Within r²SCAN-D4//ωB97X-D3(BJ), gaseous MoCl3I (remark: the singlet is spin-contaminated, so the true gap may be twice this) is found to have an energy of the singlet state with respect to the triplet state of 41.2 kJ/mol.
Within HSE06 on r²SCAN geometries, an O atom (bonded to 3 In and 1 Zn; 3.02 Å from the defect) at an O vacancy holding one H (charge +1; as H on metal; the missing O was bonded to 3 In and 1 Ga; nearest metals In at 2.2 Å, In at 2.3 Å, Zn at 2.8 Å, In at 2.8 Å and Ga at 3.3 Å) in amorphous indium gallium zinc oxide with an atomic ratio of In:Ga:Zn = 4:1:1 (remark: such values missed their lab check; a learned potential made the glass) is found to have a ¹⁷O C_Q of 3.22 MHz.
Within rev-vdW-DF2, the band of the Si-O stretch of OH bonded to Si (mixed with the antisymmetric Si-N stretch of NH bonded to two Si; motion of the slab's own bonds; 15 modes per cell) on β-phase Si3N4 (0001) surface with areal densities of 6.0 OH/nm² and 6.0 NH/nm² (1.5 nm² cell) is found to have an average length of the stretching bonds of 1.645 Å.
AlHBr on Al-terminated Al3Ti(110) was studied in rev-vdW-DF2, where its minimum adsorbate–surface Al–Ti distance equals 2.61 Å, its shortest bond from adsorbate Al to surface Al equals 2.64 Å, its minimum adsorbate–surface H–Al distance equals 1.76 Å, its Al–Br bond distance in the adsorbate equals 2.30 Å and its Al–H bond distance in the adsorbate equals 1.80 Å.